Simulation summary

1. amorphous InGaZnO_x (In/Ga/Zn molar ratio 1/4/1), Ga atom (bonded to 4 O at 1.81 to 1.92 Å) (the lower in coupling of 2 such), quenched sample no. 7, free of defects: r²SCAN with semicore states (remark: such values missed their lab check; a learned potential made the glass) quadrupole interaction constant C_Q of the ⁷¹Ga nucleus -20.9 MHz
2. Ga-Zn-O in the amorphous phase (Ga:Zn at. ratio 1:1), Ga atom (bonded to 4 O; 2.57 Å from the defect) at an O vacancy (charge +2; the missing O was bonded to 2 Ga and 1 Zn; nearest metals Ga at 1.7 Å, Ga at 2.0 Å, Zn at 2.3 Å, Ga at 2.6 Å and Ga at 2.7 Å): HSE06 on r²SCAN geometries (remark: such values missed their lab check; a learned potential made the glass; the sign means little, as η is near 1) quadrupole interaction constant C_Q of the ⁷¹Ga nucleus 28.7 MHz